Q: What does r2SCAN give for the He_i^× defect in YbCd2Sb2 (P-3m1, no. 164) (30 atoms per supercell) (remark: 4f levels left out)?
A: The computed width of the largest electronic gap close to EF is 0.502 eV and the computed gap between the highest occupied and lowest unoccupied levels is 0.502 eV.

Q: What does MACE-MPA-0 (machine-learned potential) give for Fe6PdPt3Ni4 (P1, no. 1)?
A: The volume is 13.0 Å³/atom.

Task: estimate the r2SCAN result for the Au_Ag defect (site 1 of 3) in Ag6Cu (I4/mmm, no. 139) (substituted fraction x = 1/30).
Answer: energy of substitution -0.23 eV

Q: What does r2SCAN give for the (100) Zr4Ru surface (I4/m, no. 87) (t_film = 11.7 Å)?
A: The density of states within about 0.2 eV of the Fermi energy is 1.096 states/eV per atom.